Simulation summary

amorphous In-Zn oxide (In:Zn = 1:2), In atom (bonded to 6 O; 3.92 Å from the defect) at an O vacancy (charge +2; the missing O was bonded to 2 In and 1 Zn; nearest metals In at 2.1 Å, Zn at 2.2 Å, In at 2.3 Å, Zn at 2.6 Å and Zn at 3.2 Å) by r2SCAN (remark: such values missed their lab check, which had only other elements; a learned potential made the glass) → indium-115 quadrupolar coupling C_Q 202 MHz, EFG asymmetry parameter η 0.66
amorphous indium gallium zinc oxide with an atomic ratio of In:Ga:Zn = 2:1:2, In atom (bonded to 6 O; to 5 O without the defect; 3.89 Å from the defect) at interstitial H (charge -1; as H on metal; nearest metals Ga at 1.6 Å, Ga at 1.9 Å, Zn at 3.1 Å, In at 3.1 Å and Ga at 3.4 Å) by HSE06 on r2SCAN geometries (remark: such values missed their lab check, which had only other elements; a learned potential made the glass; usually not the lowest form at this charge; includes a lasting rearrangement of the glass) → indium-115 quadrupolar coupling C_Q -152 MHz
a-In-Zn-O (cation ratio In:Zn = 5:1), In atom (bonded to 5 O; 3.78 Å from the defect) at an O vacancy holding one H (charge +1; as H on metal; the missing O was bonded to 4 In; nearest metals In at 2.0 Å, In at 2.4 Å, In at 2.5 Å, In at 2.7 Å and Zn at 3.1 Å) by HSE06 on r2SCAN geometries (remark: such values missed their lab check, which had only other elements; a learned potential made the glass) → indium-115 quadrupolar coupling C_Q -127 MHz
a-In-Ga-O (cation ratio In:Ga = 2:1), In atom (bonded to 6 O; 2.38 Å from the defect) at interstitial H (charge -1; as a hydroxyl; nearest metals In at 2.1 Å, In at 2.4 Å, In at 2.4 Å, In at 2.7 Å and In at 2.8 Å) by LAK on r2SCAN geometries (remark: such values missed their lab check, which had only other elements; a learned potential made the glass; the structure isn't a minimum in HSE06; it may ionize in a larger cell; metals trap two of the electrons, and in HSE06 such forms are almost never as stable as charge +1; the sign means little, as η is near 1) → indium-115 quadrupolar coupling C_Q 154 MHz
amorphous indium gallium zinc oxide with an atomic ratio of In:Ga:Zn = 3:2:1, In atom (neighbours O at 2.04, 2.13, 2.22, 2.43 and 2.60 Å; H at 1.79 Å; nearest metal Ga at 3.14 Å; 1.79 Å from the defect) at interstitial H (charge -1; as H on metal; nearest metals In at 1.8 Å, Ga at 1.9 Å, Ga at 2.3 Å, In at 2.6 Å and Ga at 3.7 Å) by r2SCAN (remark: such values missed their lab check, which had only other elements; a learned potential made the glass; usually not the lowest form at this charge; includes a lasting rearrangement of the glass) → indium-115 quadrupolar coupling C_Q -365 MHz, EFG asymmetry parameter η 0.51
amorphous In-Ga-Zn oxide (In:Ga:Zn = 10:1:1), In atom (bonded to 5 O; 3.89 Å from the defect) at an O vacancy with one H 3.6 Å away (charge -1; as H on metal; the missing O was bonded to 3 In and 1 Zn; the metals nearest to the vacant site are In at 1.7 Å, In at 2.0 Å, In at 2.3 Å, In at 3.5 Å and In at 3.9 Å) by r2SCAN (remark: such values missed their lab check, which had only other elements; a learned potential made the glass; it may ionize in a larger cell; metals trap two of the electrons, and in HSE06 such forms are almost never as stable as charge +1; the sign means little, as η is near 1) → indium-115 quadrupolar coupling C_Q 121 MHz, EFG asymmetry parameter η 0.94
a-In-Ga-O (cation ratio In:Ga = 1:1), In atom (neighbours O at 2.03, 2.08, 2.22 and 2.22 Å; H at 1.82 Å; nearest metal Ga at 2.92 Å; 1.82 Å from the defect) at an O vacancy holding one H (charge +1; as H on metal; the missing O was bonded to 3 In and 1 Ga; nearest metals In at 2.0 Å, In at 2.1 Å, Ga at 2.4 Å, In at 2.6 Å and In at 3.8 Å) by r2SCAN (remark: such values missed their lab check, which had only other elements; a learned potential made the glass) → indium-115 quadrupolar coupling C_Q 205 MHz, EFG asymmetry parameter η 0.56
a-In-Zn-O (cation ratio In:Zn = 1:1), In atom (bonded to 6 O; 2.93 Å from the defect) at interstitial H (charge -1; as H on metal; nearest metals Zn at 1.6 Å, Zn at 1.6 Å, In at 2.9 Å, In at 2.9 Å and In at 3.2 Å) by LAK on r2SCAN geometries (remark: such values missed their lab check, which had only other elements; a learned potential made the glass; usually not the lowest form at this charge; includes a lasting rearrangement of the glass; the sign means little, as η is near 1) → indium-115 quadrupolar coupling C_Q 197 MHz
amorphous form of In₂O₃, In atom (bonded to 5 O at 2.06 to 2.20 Å), undefected host, quenched structure no. 7 by r2SCAN with semicore states (remark: such values missed their lab check, which had only other elements; a learned potential made the glass) → indium-115 quadrupolar coupling C_Q 204 MHz
amorphous indium gallium zinc oxide with an atomic ratio of In:Ga:Zn = 4:1:1, In atom (neighbours O at 2.13, 2.13, 2.18, 2.21 and 2.23 Å; H at 1.86 Å; nearest metal Ga at 3.13 Å; 1.86 Å from the defect) at an O vacancy with one H 4.1 Å away (charge -1; as H on metal; the missing O was bonded to 3 In and 1 Ga; the metals nearest to the vacant site are In at 1.6 Å, In at 1.7 Å, In at 2.5 Å, In at 3.3 Å and In at 3.4 Å) by r2SCAN (remark: such values missed their lab check, which had only other elements; a learned potential made the glass; it may ionize in a larger cell; metals trap two of the electrons, and in HSE06 such forms are almost never as stable as charge +1; the sign means little, as η is near 1) → indium-115 quadrupolar coupling C_Q -113 MHz, EFG asymmetry parameter η 0.94
amorphous indium gallium zinc oxide with an atomic ratio of In:Ga:Zn = 5:1:6, In atom (bonded to 6 O at 2.15 to 2.39 Å), undefected host, quenched structure no. 5 by r2SCAN with semicore states (remark: such values missed their lab check, which had only other elements; a learned potential made the glass) → indium-115 quadrupolar coupling C_Q 255 MHz
amorphous indium gallium zinc oxide with an atomic ratio of In:Ga:Zn = 1:3:6, In atom (bonded to 5 O at 2.06 to 2.18 Å), undefected host, quenched structure no. 7 by r2SCAN with semicore states (remark: such values missed their lab check, which had only other elements; a learned potential made the glass; the sign means little, as η is near 1) → indium-115 quadrupolar coupling C_Q 100 MHz
amorphous In-Zn oxide (In:Zn = 2:1), In atom (bonded to 5 O; 3.27 Å from the defect) at two interstitial H from a split H2 (charge 0; as one H on metal and a hydroxyl; the metals nearest to either H are Zn at 1.6 Å, Zn at 1.7 Å, In at 2.6 Å, Zn at 2.6 Å and In at 2.6 Å) by HSE06 on r2SCAN geometries (remark: such values missed their lab check, which had only other elements; a learned potential made the glass) → indium-115 quadrupolar coupling C_Q 318 MHz
amorphous In-Ga-Zn oxide (In:Ga:Zn = 2:1:3), In atom (with a share of the trapped electrons; neighbours O at 2.17, 2.24, 2.27, 2.28 and 2.42 Å; nearest metal Zn at 2.87 Å; 4.22 Å from the defect) at interstitial H (charge -1; as a hydroxyl; nearest metals Zn at 2.3 Å, Zn at 2.4 Å, Ga at 2.7 Å, Zn at 2.9 Å and Ga at 3.0 Å) by HSE06 on r2SCAN geometries (remark: such values missed their lab check, which had only other elements; a learned potential made the glass; it may ionize in a larger cell; metals trap two of the electrons, and in HSE06 such forms are almost never as stable as charge +1) → indium-115 quadrupolar coupling C_Q 203 MHz, EFG asymmetry parameter η 0.78
amorphous indium gallium zinc oxide with an atomic ratio of In:Ga:Zn = 3:1:1, In atom (bonded to 6 O; 2.58 Å from the defect) at interstitial H (charge +1; as a hydroxyl; nearest metals In at 2.6 Å, In at 2.6 Å, In at 2.6 Å, Ga at 2.7 Å and In at 2.8 Å) by HSE06 on r2SCAN geometries (remark: such values missed their lab check, which had only other elements; a learned potential made the glass; includes a lasting rearrangement of the glass) → indium-115 quadrupolar coupling C_Q 171 MHz
amorphous indium gallium zinc oxide with an atomic ratio of In:Ga:Zn = 2:3:1, In atom (bonded to 5 O; 3.05 Å from the defect) at an O vacancy with one H 2.9 Å away (charge -1; as H on metal; the missing O was bonded to 1 In and 2 Ga; the metals nearest to the vacant site are Ga at 1.4 Å, Ga at 1.6 Å, In at 2.2 Å, Ga at 2.8 Å and Ga at 3.5 Å) by LAK on r2SCAN geometries (remark: such values missed their lab check, which had only other elements; a learned potential made the glass; metals trap two of the electrons, and in HSE06 such forms are almost never as stable as charge +1; the sign means little, as η is near 1) → indium-115 quadrupolar coupling C_Q -151 MHz